Simulation summary

Compound & Symmetry & System & Method & Remark & Result \\
\hline
h-BN & - & C$_{\mathrm{N}}$ defect, at the measured lattice, charge 0, spin 1/2, about D3h symmetry, nucleus: B with 3 N at 1.44 to 1.45 Å, 3.85 Å from the atom with the most spin, mean of 6 alike & HSE06 & - & quadrupole coupling eQVzz/h of ¹¹B 3.75 MHz; field-gradient asymmetry η 0.02; net spin on the atom (in its Voronoi cell) 0.000 electrons; net p spin on the atom (in its PAW sphere) -0.001 electrons \\
α-quartz SiO$_2$ & - & B$_{\mathrm{Si}}$ defect, charge +1, spin 1, about C2 symmetry, nucleus: B with 4 O at 1.41 to 1.47 Å, part of the defect, 1.47 Å from the atom with the most spin & r2SCAN on HSE06 geometries & a lower, rearranged state exists; HSE06, which gave the structure, may spread the hole too far & quadrupole coupling eQVzz/h of ¹¹B -0.71 MHz; net spin on the atom (in its Voronoi cell) -0.032 electrons \\
GaN & - & N$_{\mathrm{i}}$-B$_{\mathrm{Ga}}$ associate, charge +2, spin 1/2, about Cs symmetry, nucleus: B with 3 N at 1.45 to 1.47 Å, part of the defect, 1.45 Å from the atom with the most spin & HSE06 & - & quadrupole coupling eQVzz/h of ¹¹B 4.17 MHz; field-gradient asymmetry η 0.32; net spin on the atom (in its Voronoi cell) -0.008 electrons; net s spin on the atom (in its PAW sphere) -0.004 electrons; net p spin on the atom (in its PAW sphere) -0.013 electrons \\
beta-Si$_3$N$_4$ & - & C$_{\mathrm{N}}$-B$_{\mathrm{Si}}$ associate, charge +1, spin 1/2, on the N site with 3 Si at a mean 1.73 Å, about C1 symmetry, nucleus: B with 3 N at 1.47 to 1.50 Å, part of the defect, 2.72 Å from the atom with the most spin & r2SCAN on HSE06 geometries & - & quadrupole coupling eQVzz/h of ¹¹B 3.38 MHz; net spin on the atom (in its Voronoi cell) 0.008 electrons \\
zincblende Si$_{0.5}$Ge$_{0.5}$ & F$\bar{4}$3m, no. 216 & H$_{\mathrm{i}}$-B$_{\mathrm{Ge}}$ associate, an ordered alloy, charge -1, spin 1/2, about C3v symmetry, nucleus: B with 1 H at 1.32 Å and 3 Si at 2.05 Å, part of the defect, 3.06 Å from the atom with the most spin & r2SCAN on HSE06 geometries & this charge is never the stable one; probably depends on the cell's size & quadrupole coupling eQVzz/h of ¹¹B 1.02 MHz; net spin on the atom (in its Voronoi cell) 0.106 electrons \\
4H-SiC & - & B$_{\mathrm{Si}}$-B$_{\mathrm{Si}}$ associate, 4H polytype, charge -1, spin 1/2, on the hexagonal site of Si and the hexagonal site of Si, about C1 symmetry, nucleus: B with 4 C at 1.67 to 1.79 Å, part of the defect, 1.67 Å from the atom with the most spin & HSE06 & - & quadrupole coupling eQVzz/h of ¹¹B -0.55 MHz; field-gradient asymmetry η 0.74; net spin on the atom (in its Voronoi cell) -0.004 electrons; net s spin on the atom (in its PAW sphere) -0.004 electrons; net p spin on the atom (in its PAW sphere) -0.009 electrons \\
sinoite (Si$_2$N$_2$O) & - & B$_{\mathrm{Si}}$ defect, charge 0, spin 1/2, about C1 symmetry, nucleus: B with 1 O at 1.45 Å and 3 N at 1.56 to 1.70 Å, part of the defect, 1.7 Å from the atom with the most spin & HSE06 & - & quadrupole coupling eQVzz/h of ¹¹B 1.32 MHz; field-gradient asymmetry η 0.29; net spin on the atom (in its Voronoi cell) -0.013 electrons; net s spin on the atom (in its PAW sphere) -0.003 electrons; net p spin on the atom (in its PAW sphere) -0.012 electrons \\
diamond cubic Si & Fd-3m & B on Si's site next to a vacancy of Si, charge -1, spin 1, about C3v symmetry, nucleus: B with 3 Si at 2.04 Å, part of the defect, 4.16 Å from the atom with the most spin & r2SCAN on HSE06 geometries & - & quadrupole coupling eQVzz/h of ¹¹B 4.05 MHz; net spin on the atom (in its Voronoi cell) -0.003 electrons \\